First-principles data

* (111) Fe1 Ni2 Pt1 surface (space group P4/mmm, No. 123): DFT (r2SCAN) vacuum work function 5.09 eV
* (110) Os5 Sc1 Zr4 surface (space group C2/m, No. 12): DFT (r2SCAN) vacuum work function 3.68 eV
* (011) Ba1 Cs2 Ir1 surface (space group Cmcm, No. 63): r2SCAN+rVV10 vacuum work function 1.93 eV
* (101) orthorhombic cobalt ditelluride surface (space group Pnnm, No. 58): DFT (r2SCAN) vacuum work function 4.70 eV
* (111) Be1 Ge2 Mg2 Ni1 surface (space group P-4m2, No. 115), nonmagnetic calculation: DFT (r2SCAN) vacuum work function 4.28 eV
* YGaAlSi (space group Cmcm), (131) surface: DFT (r2SCAN) vacuum work function 4.04 eV
* (114) Be4 Cu3 Pt1 surface (space group I4/mmm, No. 139): DFT (r2SCAN) vacuum work function 5.07 eV
* (10-13) C2 Cr1 Tc2 surface (space group P63/mmc, No. 194), nonmagnetic calculation: DFT (PBEsol) vacuum work function 4.75 eV
* Sn4S5 (space group I4/m), (231) surface: r2SCAN+rVV10 vacuum work function 4.58 eV
* NaV2Te4 (space group C2/m), (100) surface: DFT (PBEsol) vacuum work function 2.33 eV
* (10-11) Mo5 Ru1 surface (space group P-3m1, No. 164): r2SCAN+rVV10 vacuum work function 4.18 eV
* (10-14) N2 Ti1 Zr1 surface (space group R-3m, No. 166): DFT (r2SCAN) vacuum work function 2.36 eV